{"compound": "Co replacing Al at the Σ5 (310) symmetric tilt boundary about [001] in the θ phase CuAl2", "system": "replacing Al at the most open boundary site, coverage of one solute atom per 0.91 nm²", "method": "r2SCAN", "remark": "not checked against measurements; the solute relaxes over 1 Å off that site", "segregation energy relative to a substitutional site in bulk CuAl2 (negative = favorable segregation) [eV]": -0.53}
{"compound": "Cl substituting for Al at the coincidence interface of Al-terminated θ-CuAl2(001) with Ti(0001)", "system": "substituting for Al on the interface plane, one solute atom per 1.08 nm², matched at 3:15 surface cells, rotated by 15°, Ti strained by 0.1% and -3.6%", "method": "r2SCAN", "remark": "not checked against measurements; an idealized interface, with no sites tried inside the Ti; the partner has distorted; the host has moments that may be an artifact; the interface was relaxed in a higher electronic state; the solute relaxes over 1 Å off that site", "segregation energy relative to a substitutional site in bulk CuAl2 (negative = favorable segregation) [eV]": -1.37}
{"compound": "Si substituting for Cu at the coincidence interface of Al-terminated θ-CuAl2(001) with two sheets of graphene", "system": "one solute per 1.08 nm² of interface, 3:20 surface-cell match, rotation angle 15°, graphene under 3.5% and -0.4% in-plane strain", "method": "RPBE+D4", "remark": "not checked against measurements; an idealized interface, with no sites tried inside the graphene", "segregation energy at the most stable site, relative to a substitutional site in bulk CuAl2 (negative = favorable segregation) [eV]": -0.02}
{"compound": "S substituting for Cu at the coincidence interface of Al-terminated θ-CuAl2(001) with O-terminated α-quartz SiO2(0001)", "system": "solute on an Cu site 1.5 Å from the interface, one per 1.08 nm², 3:5 cell match, 15° rotation, SiO2 strain 3.5% and -0.4%", "method": "r2SCAN", "remark": "not checked against measurements; an idealized interface, with no sites tried inside the SiO2; the partner has distorted", "segregation energy relative to a substitutional site in bulk CuAl2 (negative = favorable segregation) [eV]": -0.76}
{"compound": "Al substituting for Cu at the metastable form of the coincidence interface of Al-terminated θ-CuAl2(001) with Ta-terminated WC-type TaN(0001)", "system": "substituting on the most compressed Cu site, one antisite atom per 1.08 nm², matched at 3:15 surface cells, rotated by 15°, TaN strained by 0.1% and -3.7%", "method": "r2SCAN", "remark": "not checked against measurements; an idealized interface, with no sites tried inside the TaN; the clean interface may be only metastable; the antisite atom relaxes over 1 Å off that site", "segregation energy relative to a substitutional site in bulk CuAl2 (negative = favorable segregation) [eV]": 0.00}